r2SCAN meta-GGA predicts that Y substituting for Ir in IrGe4 (P3121) (1 in 6) has a density of states within about 0.4 eV of the Fermi level of 0.281 states/eV per atom. HSE06 hybrid DFT gives the (110) MgZrPd2 surface (P4/mmm) (film thickness 4.5 Å) a theoretical band gap of 0.00 eV. GW (G₀W₀@r2SCAN) gives Nb on the vanadium site in Mg3V2O8 (Cmce) (sublattice concentration 1/4) a theoretical widest gap near the Fermi level of 6.074 eV and a theoretical gap between filled and empty levels of 6.074 eV. In experiments on undoped Mg3V2O8 (Cmce), the optical gap is 3.85 eV (fundamental absorption boundary, optical absorption). HSE06 hybrid DFT predicts that a neutral Cr vacancy (4-fold site) in RbCrCl3 (P-1) (30-atom cell, from the pure elements) (remark: not the ground state) has a formation energy of 1.74 eV.